Within r2SCAN with HSE06 band edges, a La-on-Ba substitution (La_Ba) in BaMgO₂ in Cmcm (at the allowed chemical potentials that minimize its formation energy) (remark: further charges may be stable) is found to have an energy of formation for net charge +1 with the electron chemical potential at the VBM of -3.09 eV. Nb on Ti's site in BaTi4O9 in Pmmn (site 4e at 0.25 0.54 0.69, in the growth that favours it most) was studied in r2SCAN with HSE06 band edges, where its energy of formation for net charge +1 with the electron chemical potential at the VBM equals -3.48 eV and its energy of formation for net charge -1 with the electron chemical potential at the VBM equals 4.58 eV. Within r2SCAN with HSE06 band edges, a Nb-on-vanadium substitution (Nb_V) in divanadium pentoxide (V₂O₅) in Cc (4a position (0.2, 0.27, 0.71), optimal growth conditions for forming this defect) is found to have an energy of formation for net charge 0 with the electron chemical potential at the VBM of 0.46 eV. Interstitial B in rutile TiO2 in P42/mnm (in the growth that favours it most) was studied in r2SCAN with HSE06 band edges (remark: further charges may be stable), where its energy of formation for net charge +3 with the electron chemical potential at the VBM equals -8.85 eV and its energy of formation for net charge +2 with the electron chemical potential at the VBM equals -5.58 eV. Within r2SCAN with HSE06 band edges, a Nb-on-W substitution (Nb_W) in triclinic tungstia (Wyckoff position 2i (0.25, 0.52, 0.22), at the chemical potential limit that most favours the defect) is found to have an energy of formation for net charge -1 with the electron chemical potential at the VBM of 2.64 eV. Al on Si's site in Al4SiO8 in C2/m (in the growth that favours it most) was studied in r2SCAN with HSE06 band edges (remark: further charges may be stable), where its energy of formation for net charge +1 with the electron chemical potential at the VBM equals 1.63 eV and its energy of formation for net charge 0 with the electron chemical potential at the VBM equals 0.64 eV. Within r2SCAN with HSE06 band edges, a Sb-on-Ge substitution (Sb_Ge) in Ag₂MgGeO₄ in I4̄ (host decomposition products as atomic reservoirs) is found to have an energy of formation for net charge +1 with the electron chemical potential at the VBM of 0.71 eV, an energy of formation for net charge 0 with the electron chemical potential at the VBM of 2.65 eV and an energy of formation for net charge -1 with the electron chemical potential at the VBM of 5.25 eV. A Ba-on-K substitution (Ba_K) in K₄Nb₈SiO₁₈(PO₄)₄ in P4̄m2 (1a position (0, 0, 0), optimal growth conditions for forming this defect) was studied in r2SCAN with HSE06 band edges (remark: further charges may be stable; By its imaginary polar vibration the perfect crystal would distort at 0 K, and these numbers are for the undistorted form), where its energy of formation for net charge 0 with the electron chemical potential at the VBM equals 0.56 eV. Within r2SCAN with HSE06 band edges, the Mg vacancy (V_Mg) in double perovskite Sr₂MgUO₆ (at the allowed chemical potentials that minimize its formation energy) (remark: further charges may be stable) is found to have an energy of formation for net charge +4 with the electron chemical potential at the VBM of 3.13 eV. Sn on Bi's site in AgBi3O2(PO4)2 in P1 (site 1a at 0.18 0.59 0.07, in equilibrium with the phases into which the crystal would decompose) was studied in r2SCAN with HSE06 band edges, where its energy of formation for net charge +1 with the electron chemical potential at the VBM equals 0.81 eV. Within r2SCAN with HSE06 band edges, a S-on-F substitution (S_F) in cuspidine (Ca₄Si₂O₇F₂) (lattice site 4e (0.43, 0.51, 0.6), growth environment where the defect forms most readily) is found to have an energy of formation for net charge +2 with the electron chemical potential at the VBM of -0.72 eV. Within r2SCAN with HSE06 band edges, a Pt-on-Zr substitution (Pt_Zr) in monoclinic zirconium(IV) oxide in P2₁/c (at the allowed chemical potentials that minimize its formation energy) is found to have an energy of formation for net charge +2 with the electron chemical potential at the VBM of -0.01 eV and an energy of formation for net charge +1 with the electron chemical potential at the VBM of 0.40 eV. A native Hg interstitial (Hgᵢ) in MgHg₃S₄ in P4̄3m (at the allowed chemical potentials that minimize its formation energy) was studied in r2SCAN+rVV10 with HSE06 band edges (remark: further charges may be stable), where its energy of formation for net charge +2 with the electron chemical potential at the VBM equals -1.03 eV, its energy of formation for net charge +1 with the electron chemical potential at the VBM equals 0.31 eV and its energy of formation for net charge 0 with the electron chemical potential at the VBM equals 1.67 eV. An Al-on-Zn substitution (Al_Zn) in CdZn₃O₄ in Pmn2₁ (2a position (0, 0.82, 0.5), optimal growth conditions for forming this defect) was studied in r2SCAN with HSE06 band edges (remark: further charges may be stable), where its energy of formation for net charge 0 with the electron chemical potential at the VBM equals -0.04 eV. A Fe-on-Ge substitution (Fe_Ge) in Ge₄SeS₃ in P1̄ (Wyckoff position 2i (0.38, 0.25, 0.88), at the chemical potential limit that most favours the defect) was studied in r2SCAN+rVV10 with HSE06 band edges (remark: further charges may be stable), where its energy of formation for net charge 0 with the electron chemical potential at the VBM equals 0.88 eV, its energy of formation for net charge -1 with the electron chemical potential at the VBM equals 2.00 eV, its energy of formation for net charge -2 with the electron chemical potential at the VBM equals 3.43 eV, its energy of formation for net charge -3 with the electron chemical potential at the VBM equals 4.91 eV and its energy of formation for net charge -4 with the electron chemical potential at the VBM equals 6.83 eV. Within r2SCAN with HSE06 band edges, a native Nb interstitial (Nbᵢ) in monoclinic aluminum orthoniobate (at the allowed chemical potentials that minimize its formation energy) is found to have an energy of formation for net charge +5 with the electron chemical potential at the VBM of -12.51 eV, an energy of formation for net charge +4 with the electron chemical potential at the VBM of -10.42 eV, an energy of formation for net charge +3 with the electron chemical potential at the VBM of -7.91 eV, an energy of formation for net charge +2 with the electron chemical potential at the VBM of -4.34 eV, an energy of formation for net charge +1 with the electron chemical potential at the VBM of -0.54 eV and an energy of formation for net charge 0 with the electron chemical potential at the VBM of 3.76 eV. Within r2SCAN with HSE06 band edges, Fe on Mg's site in inverse spinel MgGa2O4 in Imma (in the growth that favours it most) is found to have an energy of formation for net charge 0 with the electron chemical potential at the VBM of 0.44 eV. Within r2SCAN with HSE06 band edges, a Nb-on-Sc antisite defect (Nb_Sc) in scandium orthoniobate (ScNbO₄) in Pnc2 (at the allowed chemical potentials that minimize its formation energy) is found to have an energy of formation for net charge +2 with the electron chemical potential at the VBM of -7.40 eV, an energy of formation for net charge +1 with the electron chemical potential at the VBM of -3.52 eV, an energy of formation for net charge 0 with the electron chemical potential at the VBM of 0.78 eV, an energy of formation for net charge -1 with the electron chemical potential at the VBM of 5.19 eV and an energy of formation for net charge -2 with the electron chemical potential at the VBM of 9.72 eV. A Nb-on-Ti substitution (Nb_Ti) in PZT 75/25 (Pb₄Zr₃TiO₁₂) in P1 (at the allowed chemical potentials that minimize its formation energy) was studied in r2SCAN with HSE06 band edges (remark: further charges may be stable), where its energy of formation for net charge +1 with the electron chemical potential at the VBM equals -2.39 eV. Within r2SCAN with HSE06 band edges, a native Zn interstitial (Znᵢ) in ZnRhF₅ in C2/c (at the allowed chemical potentials that minimize its formation energy) (remark: further charges may be stable) is found to have an energy of formation for net charge +1 with the electron chemical potential at the VBM of 0.09 eV. A Si-on-Sb substitution (Si_Sb) in BiSb₃O₉ in P2₁/m (Wyckoff position 4f (0.47, 0.01, 0.7), chemical potentials set by the host's decomposition products) was studied in r2SCAN with HSE06 band edges, where its energy of formation for net charge +2 with the electron chemical potential at the VBM equals 1.69 eV. The O vacancy (V_O) in β-dimagnesium silicate (lattice site 4e (0, 0.25, 0.78), growth environment where the defect forms most readily) was studied in r2SCAN with HSE06 band edges (remark: further charges may be stable), where its energy of formation for net charge +2 with the electron chemical potential at the VBM equals -4.28 eV, its energy of formation for net charge +1 with the electron chemical potential at the VBM equals -1.52 eV and its energy of formation for net charge 0 with the electron chemical potential at the VBM equals 2.75 eV. Within r2SCAN+rVV10 with HSE06 band edges, a Nb-on-W substitution (Nb_W) in tungsten tetrabromide oxide (WOBr₄) in I4 (host decomposition products as atomic reservoirs) (remark: further charges may be stable) is found to have an energy of formation for net charge 0 with the electron chemical potential at the VBM of 1.04 eV. Cr on Ge's site in CaGe4O9 in C2 (site 4c at 0.22 0.29 0.32, in the growth that favours it most) was studied in r2SCAN with HSE06 band edges, where its energy of formation for net charge +1 with the electron chemical potential at the VBM equals -1.42 eV and its energy of formation for net charge 0 with the electron chemical potential at the VBM equals 1.12 eV. Within r2SCAN with HSE06 band edges, O vacancy in MgCd3O4 in P-43m (in the growth that favours it most) (remark: further charges may be stable) is found to have an energy of formation for net charge 0 with the electron chemical potential at the VBM of 0.50 eV. A Ge-on-B substitution (Ge_B) in K₄B₁₀O₁₅(OH)₄ in C2/c (Wyckoff site 8f, x = 0.04, y = 0.34, z = 0.83, optimal growth conditions for forming this defect) was studied in r2SCAN with HSE06 band edges, where its energy of formation for net charge +1 with the electron chemical potential at the VBM equals -1.80 eV. Within r2SCAN+rVV10 with HSE06 band edges, a N-on-O substitution (N_O) in ZrOTe in P4/nmm (at the allowed chemical potentials that minimize its formation energy) is found to have an energy of formation for net charge 0 with the electron chemical potential at the VBM of 0.54 eV and an energy of formation for net charge -1 with the electron chemical potential at the VBM of 0.55 eV. Within r2SCAN+rVV10 with HSE06 band edges, a N-on-O substitution (N_O) in praseodymium oxide bromide (PrOBr) in P4/nmm (at the allowed chemical potentials that minimize its formation energy) is found to have an energy of formation for net charge 0 with the electron chemical potential at the VBM of 1.74 eV. A native Ga interstitial (Gaᵢ) in Ga₃AlP₄ in I4̄2m (at the allowed chemical potentials that minimize its formation energy) was studied in r2SCAN with HSE06 band edges, where its energy of formation for net charge +3 with the electron chemical potential at the VBM equals 0.76 eV. An Al-on-Ge substitution (Al_Ge) in olivine magnesium orthogermanate (at the allowed chemical potentials that minimize its formation energy) was studied in r2SCAN with HSE06 band edges (remark: further charges may be stable), where its energy of formation for net charge 0 with the electron chemical potential at the VBM equals 1.98 eV and its energy of formation for net charge -1 with the electron chemical potential at the VBM equals 4.01 eV. Within r2SCAN with HSE06 band edges, a Fe-on-Sb substitution (Fe_Sb) in PbSb2O6-type calcium metaantimonate in P3̄1m (at the allowed chemical potentials that minimize its formation energy) (remark: further charges may be stable) is found to have an energy of formation for net charge +1 with the electron chemical potential at the VBM of 0.73 eV, an energy of formation for net charge 0 with the electron chemical potential at the VBM of 1.53 eV, an energy of formation for net charge -1 with the electron chemical potential at the VBM of 4.59 eV and an energy of formation for net charge -2 with the electron chemical potential at the VBM of 8.31 eV. Within r2SCAN+rVV10 with HSE06 band edges, a Pm-on-Pb substitution (Pm_Pb) in beta-plumbous oxide (at the allowed chemical potentials that minimize its formation energy) is found to have an energy of formation for net charge +1 with the electron chemical potential at the VBM of -0.54 eV.